According to r²SCAN+rVV10, In$_{3}$Se$_{2}$ in Fdd2 has a unscreened plasma energy of free electrons of 2.41 eV, a least unscreened plasma energy over polarisations of 1.97 eV, a lowest plasmon of 13.83 eV, a sunlight absorbed by an opaque piece of 48 %, a daylight through a 10 nm film of 22 % and a width of hyperbolic range of 0.00 eV.

According to DFT (r2SCAN), Mg$_{2}$Hf$_{3}$Pt$_{3}$ in P6$_{3}$/mcm has an interband ε2 (0.5 eV) of 41, an interband ε2 (0.75 eV) of 39, an interband ε2 (1 eV) of 35, an interband ε2 (1.25 eV) of 38, an interband ε2 (1.5 eV) of 31 and an interband ε2 (2 eV) of 22.

According to DFT (r2SCAN), Ba2NiPdN in P4/mmm has an absorption of a small sphere in water (400 to 700 nm) of 21 μm²/μm³ and an absorption of a small sphere in water (700 to 1350 nm) of 5.2 μm²/μm³.

At the DFT (r2SCAN) level, TiRhIrZn in F$\bar{4}$3m shows an interband ε2 (3 eV) of 23 and an interband ε2 (5 eV) of 9.7.

According to DFT (r2SCAN), Ga3Al2P3S3 in Pmm2 has a mean Bader basin volume (Ga) of 14.3 Å³, a mean Bader basin volume (Al) of 5.6 Å³, a mean Bader basin volume (P) of 26.9 Å³ and a mean Bader basin volume (S) of 32.8 Å³.

At the DFT (r2SCAN) level, Ba$_{8}$In$_{2}$Si in C2/m shows a mean Bader charge (Ba) of 0.87 e, a mean Bader charge (In) of -2.29 e and a mean Bader charge (Si) of -2.39 e.

According to DFT (r2SCAN), MnPd$_{5}$In$_{2}$ in Fmmm has a quadrupole coupling size (In) of 69.7 MHz and a highest NQR line (In) of 11.6 MHz.

At the DFT (r2SCAN) level, MgTiRhZn in F$\bar{4}$3m shows a mean Bader basin volume (Mg) of 5.2 Å³, a mean Bader basin volume (Ti) of 10.8 Å³, a mean Bader basin volume (Rh) of 26.1 Å³ and a mean Bader basin volume (Zn) of 18.4 Å³.

According to r²SCAN + spin-orbit coupling, Au1 Fr1 O2 in Cmcm has a r2SCAN gap with the coupling of 2.00 eV.

According to r²SCAN+rVV10, CsVOCl$_{4}$ in C2 has a quadrupole coupling size (V) of 2.67 MHz, a highest NQR line (V) of 0.544 MHz, a field gradient Vzz (O) of -1.42 ×10²¹ V/m², a field gradient's asymmetry (O) of 0.64, a quadrupole coupling size (O) of 0.876 MHz and a highest NQR line (O) of 0.246 MHz.

At the DFT (r2SCAN) level, CaNi$_{2}$Cu$_{3}$ in P6/mmm shows a volume of 14.0 Å³ per atom.

At the DFT (r2SCAN) level, LaRh$_{2}$GeN in Cmcm shows a mean Bader basin volume (La) of 19.3 Å³, a mean Bader basin volume (Rh) of 17.6 Å³, a mean Bader basin volume (Ge) of 14.9 Å³ and a mean Bader basin volume (N) of 11.9 Å³.

According to DFT (r2SCAN), Ba$_{2}$LaNbO$_{6}$ in Pn$\bar{3}$ has a distance to the next valence band of 0.00 eV.

According to r²SCAN+U, YMnW$_{2}$O$_{8}$ in P$\bar{1}$ has a mean electron effective mass of 5.60 electron masses.

According to DFT (r2SCAN), Ti$_{4}$Rh$_{3}$Pt$_{2}$ in C2/m has a calculated band gap of 0.00 eV.

At the r²SCAN shifted to the HSE06 gap level, Gd$_{5}$O$_{4}$(TeO$_{3}$)$_{2}$Br$_{3}$ in C2/m shows an onset of direct absorption at 1 per μm of 4.61 eV, a calculated onset above band gap of 0.02 eV, an onset of direct absorption at 10 per μm of 4.67 eV, a direct absorption at 589 nm of 0.00 per μm and an efficiency of an ideal solar cell 0.5 μm thick by direct absorption of 0.0 %.

According to r²SCAN shifted to the HSE06 gap, Ba$_{4}$CoI$_{2}$O$_{12}$ in R$\bar{3}$m has an onset of direct absorption at 1 per μm of 3.52 eV, a calculated onset above band gap of 0.52 eV, an onset of direct absorption at 10 per μm of 4.52 eV, a direct absorption at 589 nm of 0.00 per μm and an efficiency of an ideal solar cell 0.5 μm thick by direct absorption of 0.9 %.

At the DFT (r2SCAN) level, Ba$_{3}$Al$_{2}$N$_{4}$ in C2/c shows a distance to the next valence band of 0.01 eV.

According to r²SCAN+rVV10, C$_{15}$H$_{11}$NO$_{4}$S in P$\bar{1}$ has a volume of 9.6 Å³ per atom.

According to r²SCAN+rVV10, ordered AgI$_{0.25}$Cl$_{0.75}$ in I$\bar{4}$2m has a nearest neighbours (Ag–Cl) of 2.58 Å and a nearest neighbours (Ag–I) of 2.80 Å.

According to DFT (r2SCAN), RuB in I4$_{1}$md has a calculated band gap of 0.00 eV.

At the r²SCAN+rVV10 level, LaPdBi in P6$_{3}$mc shows an interband ε2 (3 eV) of 14 and an interband ε2 (5 eV) of 12.

At the DFT (r2SCAN) level, MoMnIrGe in F$\bar{4}$3m shows a mean Bader charge (Mo) of 0.38 e, a mean Bader charge (Mn) of 0.66 e, a mean Bader charge (Ir) of -1.17 e and a mean Bader charge (Ge) of 0.13 e.

At the DFT (r2SCAN) level, Pd$_{6}$Cu$_{2}$Al in Fmmm shows a volume of 13.9 Å³ per atom.